Crystal; Space group; Theory; Remark; ΔE_f [eV per atom]
ZrNbMn₄; #164; r2SCAN; -; -0.01
Mn4Co5Cu3Al4; P-43m; r2SCAN; doubtful: it includes the strain energy of another functional's geometry; -0.33
BaSr₂AlO; #123; PBEsol; -; -1.15
PtNiCu₆; #12; WC; doubtful: it includes the strain energy of another functional's geometry; -0.03
PbSnPo2; R-3m; r2SCAN; -; -0.24
MnAsSe2S2; P-1; r²SCAN+rVV10; -; -0.41
W3Si4; I4/mmm; r2SCAN; -; -0.27
Hf5TiMo2N8; P2/m; SOGGA; -; -1.56